First-principles data

formula  system  theory  remark  ¹¹⁵In NQCC (C_Q) [MHz]  η_Q
InGaZnO₄ (amorphous, quench rate = 3 K/ps)  In atom (bonded to 4 O and 1 H; to 5 O without the defect; 2.05 Å from the defect) at an O vacancy holding one H (charge +1; as H on metal; the missing O was bonded to 2 In and 1 Zn; nearest metals Zn at 1.8 Å, In at 2.1 Å, In at 2.1 Å, Ga at 3.3 Å and Zn at 3.5 Å)  r2SCAN  such values missed their lab check, which had only other elements; a learned potential made the glass  -171  0.26